Computed values

hafnon (hafnium silicate), hydrogen–phosphorus complex (H_i–P_Si), charge -2, C1 symmetry, atom: the defect's P, with 3 O and 1 Si as neighbours; r2SCAN (remark: the structure may be metastable in r2SCAN); maximum eigenvalue of the atom's 3×3 on-site Hessian block (all other atoms frozen) 60.2 eV/Å²; on-site force constant along the intermediate principal axis (all other atoms fixed) 39.1 eV/Å²; lowest eigenvalue of the single-atom Hessian (all other atoms frozen) 36.6 eV/Å²
loss of one H atom from adsorbed CHCHCCH2O to the Ru(10-15) surface, leaving CHCHCCHO* and H*; r²SCAN+rVV10//rev-vdW-DF2 (remark: the same calculation in rev-vdW-DF2 missed its lab check); barrier height from the adsorbed reactant to the transition state 0.68 eV
gaseous AuCl(PMe3)⁺, doublet, cation of: chloro(trimethylphosphine)gold; ωB97X-D3(BJ); Au–Cl separation 2.237 Å; Au–P separation 2.278 Å; angle Cl-Au-P 138 deg
ordered Sc0.125Al0.875N (Cm), aluminum-site nickel, an ordered alloy, on the 2a site with 4 N neighbours at a mean 1.91 Å; HSE06 (remark: this method missed its lab check on levels); ZPL energy for electron capture by the 0 charge state 3.33 eV; relaxation energy E_rel (electron capture, initial charge 0) 0.70 eV; average phonon energy ⟨ħω⟩ for electron trapping at a defect of charge 0 84 meV; lower bound on the Huang–Rhys factor S for electron capture in charge state 0 8.4; classical NMP barrier (e⁻ capture, initial charge state 0) 2.44 eV; emission peak energy for radiative electron capture in charge state 0 2.62 eV
gaseous WO(NMe2), name: (dimethylamido)oxotungsten; B2GP-PLYP-D3(BJ)//ωB97X-D3(BJ) (remark: not checked against measurements; spin-contaminated); VIE 7.79 eV
Si(001)-(2×1):Cl, reaction SiH2(g) + Cl* → SiH2Cl* (insertion in a surface bond) at a surface Ge atom next to Si, 2.36 nm² cell; HSE06-D3(BJ)//r²SCAN+rVV10 (remark: not checked against measurements; a structure isn't fully relaxed); binding energy before reaction (negative if bound) -1.97 eV; energy of the product relative to the separated reactants -3.30 eV
diamond-cubic Ge (Fd-3m), vacancy of Ge, at the measured lattice, charge -1, spin 1/2, about Cs symmetry, nucleus: Ge with 4 Ge at 2.45 to 2.47 Å, 4.21 Å from the atom with the most spin; r²SCAN on HSE06 geometries (remark: probably depends on the cell's size; sensitive to the k-mesh; rough, as it's sensitive to the k-mesh; the isotropic part lacks core polarization); ⁷³Ge isotropic HF parameter a -9.21 MHz; ⁷³Ge axial hyperfine parameter b (defined by A∥ = a + 2b) -2.06 MHz
reaction Pt(MeCp)(CH3)3(g) + H2(g) → Pt(s) + cyclo[C(CH2)CHCHCHCH](g) + 3 CH4(g); RPBE//rev-vdW-DF2 (remark: this method missed its lab check, putting depositions too far uphill); electronic energy change of the reaction, ΔE -2.30 eV; reaction Gibbs energy at 200 °C with all gaseous species at partial pressures of 1 bar -3.52 eV; reaction Gibbs energy at 300 °C with all gaseous species at partial pressures of 1 bar -3.77 eV; reaction Gibbs energy at 400 °C with all gaseous species at partial pressures of 1 bar -4.01 eV
dissociative attachment of a free electron to CoHF (gas phase, products CoH⁻ and F); CCSD(T)//ωB97X-D3(BJ) (remark: not checked against measurements; a ground state's spin is unsure); thermochemical threshold at 0 K 4.55 eV
WO2F on Si-terminated tetragonal WSi2(112); optB88-vdW//rev-vdW-DF2 (remark: the same calculation in rev-vdW-DF2 missed its lab check on binding energies); harmonic-oscillator adsorption free energy at 10 Pa, 200 °C -3.03 eV; harmonic-oscillator adsorption free energy at 10 Pa, 300 °C -2.73 eV; harmonic-oscillator adsorption free energy at 10 Pa, 400 °C -2.43 eV
amorphous SiO2 with 4.1 OH per nm², reaction O-H* + InCp → O-In* + CpH (InCp = (cyclopentadienyl)indium) at a full inhibitor layer of (dimethylamino)trimethylsilane (bound by SiMe3(NMe2) + H* → SiC3H9* + C2H7N; 2.8 per nm²), less one molecule per cell,, 1.45 nm² cell, gas at 10 Pa; transition-state theory on r²SCAN+rVV10 (remark: not checked against measurements; one patch of a glass that a learned potential made; the slab has a lower form; with estimated vibrations); Arrhenius activation energy for reaction from the adsorbed state (250 °C) 0.77 eV; log10(A / s⁻¹) for the reaction from the adsorbed state at 250 °C 12.8; log10 of the forward rate constant from the adsorbed state (s⁻¹) at 250 °C 5.4; log10(k_rev/s⁻¹) at 250 °C 7.4; Ea for desorption of the gaseous product (Arrhenius, 250 °C) 0.39 eV; log₁₀ of the Arrhenius prefactor for desorption of the gaseous reaction product, in s⁻¹, at 250 °C 15.8
clean strained Si(001)-(2×1), ε∥ = −3.0%, neutral Sn atom on Si's site, 2.22 nm² cell; rev-vdW-DF2//r²SCAN+rVV10 (remark: r2SCAN+rVV10 missed its lab check); energy of the atom in the sixth layer relative to the ninth layer -0.03 eV
amorphous mixed oxide of indium, gallium and zinc in the atomic proportions 1:1:2, O atom (neighbours Zn at 1.86 Å (which has 3 O), Ga at 1.87 Å (4 O), In at 2.27 Å (6 O); 3.2 Å from the defect) at an O vacancy (charge +1; the missing O was bonded to 1 In, 1 Ga and 2 Zn; nearest metals In at 1.8 Å, Zn at 2.4 Å, Zn at 2.4 Å, Ga at 2.7 Å and Zn at 3.4 Å); HSE06 on r²SCAN geometries (remark: a learned potential made the glass; this form is never the stable one in HSE06); s-like net spin within the atom's PAW radius 0.002 electrons; p-orbital spin population in the atom's PAW sphere 0.053 electrons
single-layer NbOBr2 with the NbOI2-type structure, uniform polarization reversal at fixed lattice; PBEsol (remark: not checked against measurements); switching barrier 11.22 meV per 8-atom cell
amorphous SiOCN (hydrogen content 11 at.%, cell composition Si40O40N18C10H14), reaction Si-O + H2O → Si-OH + H-O of one molecule with one Si-O bond, at one 1.68 Å bond picked for a low transition state, with the attacked Si bonded to 2 O and 2 C, and the leaving O to 2 Si at an angle of 133° to the bond; transition-state theory on r²SCAN+rVV10 (remark: not checked against measurements; the glass is a bond-switching model; the attacked bond doesn't fully break; no tunnelling or back reaction); base-10 logarithm of the ZPE-inclusive rate prefactor in s⁻¹ at 900 °C 13.3
MoOBr adsorbed on the silicon-terminated (112) face of tetragonal MoSi2 already covered with 12.1 oxygen atoms per square nanometer, 1.24 nm² cell; rev-vdW-DF2 (remark: the surface itself rearranges; the layer rearranges into a higher form than its reference, and a lower one may exist; the layer has a lower arrangement that the search missed; may include a further rebuilding of the surface); net Bader charge of the adsorbate -0.78 e; adsorption-induced work function shift Δφ 0.10 eV; maximum harmonic vibrational wavenumber of the adsorbate 694 cm-1
fluorinated α-Al2O3(0001), with 10.2 F per nm², ligand transfer F* + Si(CH3)4 → CH3* + SiF(CH3)3, which hands CH3 to a top Al atom (originally bonded to 2 O and 2 F), 1.37 nm² cell; ωB97M-V//r²SCAN+rVV10 (remark: not checked against measurements; the starting site has a lower form); initial-state adsorption energy E_ads (negative values indicate binding) -0.36 eV; overall reaction energy, separated reactants to separated products 0.00 eV; reaction energy to the adsorbed products, referenced to the separated reactants, excluding desorption -0.84 eV; ΔE_des of the gaseous product 0.84 eV
amorphous In-Ga-Zn oxide (In:Ga:Zn = 1:1:4), In atom (bonded to 6 O at 2.13 to 2.36 Å), defect-free, quenched sample 4; r²SCAN with semicore states (remark: such values missed their lab check, which had only other elements; a learned potential made the glass); ¹¹⁵In C_Q -204 MHz
the gas-phase dissociative ionization e⁻ + TiCpH3 → TiH3⁺ (rearranged) + Cp + 2 e⁻; CCSD(T)//ωB97X-D3(BJ) (remark: not checked against measurements; a large triples correction); thermochemical threshold at 0 K 11.51 eV
CH3CCH_ad → CH2CCH_ad + H_ad on IrSi (011) (Si-terminated, axes b < a < c); rev-vdW-DF2; C–H distance in the transition state, breaking bond 1.65 Å; modulus of the imaginary harmonic frequency of the transition structure on a rigid slab 688 cm-1; q_Bader(ads) at the TS -1.27 e; zero-point energy correction to the forward activation energy -0.17 eV
gas-phase reaction ZnClI → ZnCl + I; r²SCAN-D4//PBE0-D3(BJ); DH_298 (bond dissociation enthalpy) 309.9 kJ/mol
anion dissociation (AsOCl⁻ → AsO⁻ + Cl, gas phase); ωB97M-V//ωB97X-D3(BJ) (remark: not checked against measurements); energy of dissociation at 0 K 3.87 eV
reaction Ta((CH3)3CN)(CH3NCH2)(N(CH3)2)2* → Ta((CH3)3CN)(N(CH3)2)2* + CH3NCH2* on N-terminated ε-TaN(10-11); RPBE//rev-vdW-DF2 (remark: this method puts whole depositions too far uphill); energy change of the surface reaction, each species adsorbed on its own -1.80 eV
titanium diboride (P6/mmm), tungsten diffusing interstitially; r2SCAN (remark: not checked against measurements); migration barrier within the (001) plane 1.67 eV; upper bound on the migration barrier for three-dimensional diffusion 2.43 eV; true interstitial energy above the ground-state configuration on a host lattice site 0.98 eV; migration barrier for purely interstitial diffusion, without occupying a host lattice site 0.69 eV